aqueous-phase [Ru(C$_{2}$H$_{4}$NO$_{2}$)$_{2}$(OH)(H$_{2}$O)], octahedral, doublet, ligand bound by 2 amine N and 2 carboxyl O; ligand, in any protonation state: glycinate; B3LYP-D4/C-PCM with 12 explicit outer waters; mean bond length from Ru to the ligand's carboxyl O: 2.042 Å; mean bond length from Ru to the ligand's amine N: 2.118 Å; mean bond length from Ru to hydroxide: 1.983 Å; mean bond length from Ru to water: 2.077 Å; number of hydrogen bonds donated to the outer waters: 6; number of hydrogen bonds accepted from the outer waters: 4